Simulation summary

formula & symmetry & case & functional & result \\
\hline
cubic copper & Fm$\bar{3}$m & substitutional Ta-Cl pair (both on Cu sites), d = 4.96 Å vs 5.05 Å on the ideal lattice, 1 host neighbor in common, 108-site cell & r2SCAN & V$_{rel}$(pair) − ΣV_rel(isolated defects) 0.1 Å³; maximum host-atom displacement 0.11 Å; net Bader charge of tantalum 1.17 e; shortest tantalum-copper distance 2.54 Å; distance of the tantalum atom from its nominal lattice position 0.01 Å; net Bader charge of chlorine -0.61 e \\
cubic iridium & Fm$\bar{3}$m & Ti-O complex (substitutional Ti and off-center substitutional O on two Ir sites), cell with 108 lattice sites, actual separation 4.29 Å, nominal site separation 4.72 Å, 1 bridging host atom, O 3-fold coordinated to Ir & r2SCAN & V$_{rel}$(pair) − ΣV_rel(isolated defects) 0.1 Å³; maximum host-atom displacement 0.12 Å; net Bader charge of titanium 1.58 e; shortest titanium-iridium distance 2.61 Å; distance of the titanium atom from its nominal lattice position 0.01 Å; net Bader charge of oxygen -0.80 e \\
cubic molybdenum & Im$\bar{3}$m & N-O interstitial pair, 108-site cell, d(N–O) = 2.59 Å, 1 host neighbor in common, CN(N–Mo) = 6, CN(O–Mo) = 4 & r2SCAN & V$_{rel}$(pair) − ΣV_rel(isolated defects) 0.5 Å³; maximum host-atom displacement 0.51 Å; net Bader charge of nitrogen -1.48 e; shortest nitrogen-molybdenum distance 1.95 Å; net Bader charge of oxygen -1.23 e; shortest oxygen-molybdenum distance 1.93 Å \\